Q: What does DFT-r2SCAN give for HfZr5Zn6 (Cmmm)?
A: The C<sub>abs</sub>/V of a small sphere in water (400–700 nm) is 13 μm²/μm³ and the C<sub>abs</sub>/V of a small sphere in water (700–1350 nm) is 4.5 μm²/μm³.

Q: What does DFT-r2SCAN give for Ba<sub>3</sub>BiSn<sub>2</sub>O<sub>9</sub> (P-3m1)?
A: The C<sub>abs</sub>/V of a small sphere in water (400–700 nm) is 4.3 μm²/μm³ and the C<sub>abs</sub>/V of a small sphere in water (700–1350 nm) is 5.0 μm²/μm³.